According to DFT-r2SCAN, intermetallic Zr5Rh4Pd (space group P4/mmm) has an electric field gradient V_zz at Pd of 1.31 ×10²¹ V/m², a palladium electric field gradient (EFG) asymmetry parameter of 0.00, a Pd quadrupolar coupling constant C_Q (absolute value) of 20.9 MHz and a max. NQR freq. (Pd) of 6.26 MHz.
At the r2SCAN+U+rVV10 level, UTiBr6 (uranium titanium bromide) (space group C2/m) shows an electric field gradient V_zz at Ti of -6.15 ×10²¹ V/m², a titanium electric field gradient (EFG) asymmetry parameter of 0.11, a Ti quadrupolar coupling constant C_Q (absolute value) of 36.7 MHz and a max. NQR freq. (Ti) of 7.86 MHz.
According to DFT-r2SCAN, Na2SrEuF8 (space group I-4m2) has an electric field gradient V_zz at Sr of -2.12 ×10²¹ V/m², a strontium electric field gradient (EFG) asymmetry parameter of 0.89, a Sr quadrupolar coupling constant C_Q (absolute value) of 15.6 MHz, a max. NQR freq. (Sr) of 2.43 MHz, an electric field gradient V_zz at F of 8.07 ×10²¹ V/m² and a fluorine electric field gradient (EFG) asymmetry parameter of 0.12.
At the DFT-r2SCAN level, intermetallic MnRuIr2 (space group P4/mmm) shows an electric field gradient V_zz at Mn of -0.48 ×10²¹ V/m², a manganese electric field gradient (EFG) asymmetry parameter of 0.00, a Mn quadrupolar coupling constant C_Q (absolute value) of 3.84 MHz and a max. NQR freq. (Mn) of 1.15 MHz.
At the DFT-r2SCAN level, SrPdIn5 (space group P4/mmm) shows an electric field gradient V_zz at Sr of 0.97 ×10²¹ V/m², a strontium electric field gradient (EFG) asymmetry parameter of 0.00, a Sr quadrupolar coupling constant C_Q (absolute value) of 7.13 MHz, a max. NQR freq. (Sr) of 1.19 MHz, an electric field gradient V_zz at Pd of -0.72 ×10²¹ V/m² and a palladium electric field gradient (EFG) asymmetry parameter of 0.00.
According to DFT-r2SCAN, intermetallic Zr4Rh3Ir (space group I4/mmm) has an electric field gradient V_zz at Zr of 0.76 ×10²¹ V/m², a zirconium electric field gradient (EFG) asymmetry parameter of 0.13, a Zr quadrupolar coupling constant C_Q (absolute value) of 3.25 MHz and a max. NQR freq. (Zr) of 0.971 MHz.
At the DFT-r2SCAN level, La4Cu2N (lanthanum copper nitride) (space group C2/m) shows an electric field gradient V_zz at Cu of -4.64 ×10²¹ V/m², a copper electric field gradient (EFG) asymmetry parameter of 0.37, a Cu quadrupolar coupling constant C_Q (absolute value) of 24.7 MHz, a max. NQR freq. (Cu) of 12.6 MHz, an electric field gradient V_zz at N of -0.36 ×10²¹ V/m² and a nitrogen electric field gradient (EFG) asymmetry parameter of 0.29.
According to DFT-r2SCAN, intermetallic Ba2Au3Al4Sn (space group P-4m2) has an electric field gradient V_zz at Ba of 4.26 ×10²¹ V/m², a barium electric field gradient (EFG) asymmetry parameter of 0.98, a Ba quadrupolar coupling constant C_Q (absolute value) of 24.3 MHz, a max. NQR freq. (Ba) of 14.0 MHz, an electric field gradient V_zz at Sn of -20.0 ×10²¹ V/m² and a tin electric field gradient (EFG) asymmetry parameter of 0.00.
According to r2SCAN+U, CsFeInF6 (cesium iron indium fluoride) (space group C2) has an electric field gradient V_zz at Cs of -7.07 ×10²¹ V/m², a cesium electric field gradient (EFG) asymmetry parameter of 0.16, a Cs quadrupolar coupling constant C_Q (absolute value) of 0.587 MHz, a max. NQR freq. (Cs) of 0.125 MHz, an electric field gradient V_zz at Fe of 20.1 ×10²¹ V/m² and an iron electric field gradient (EFG) asymmetry parameter of 0.17.
According to r2SCAN+U, RbPuCl6 (rubidium plutonium chloride) (space group P-31c) has an electric field gradient V_zz at Rb of 0.61 ×10²¹ V/m², a rubidium electric field gradient (EFG) asymmetry parameter of 0.00, a Rb quadrupolar coupling constant C_Q (absolute value) of 1.98 MHz, a max. NQR freq. (Rb) of 0.989 MHz, an electric field gradient V_zz at Cl of 9.67 ×10²¹ V/m² and a chlorine electric field gradient (EFG) asymmetry parameter of 0.11.
According to DFT-r2SCAN, TaNb3S6 (space group P6322) has an electric field gradient V_zz at Ta of -4.97 ×10²¹ V/m², a tantalum electric field gradient (EFG) asymmetry parameter of 0.00, a Ta quadrupolar coupling constant C_Q (absolute value) of 381 MHz, a max. NQR freq. (Ta) of 81.6 MHz, an electric field gradient V_zz at S of 2.01 ×10²¹ V/m² and a sulfur electric field gradient (EFG) asymmetry parameter of 0.09.
At the DFT-r2SCAN level, intermetallic SrLa14Y (space group P4/mmm) shows an electric field gradient V_zz at Sr of -0.67 ×10²¹ V/m², a strontium electric field gradient (EFG) asymmetry parameter of 0.00, a Sr quadrupolar coupling constant C_Q (absolute value) of 4.94 MHz, a max. NQR freq. (Sr) of 0.823 MHz, an electric field gradient V_zz at Y of -0.90 ×10²¹ V/m² and an yttrium electric field gradient (EFG) asymmetry parameter of 0.00.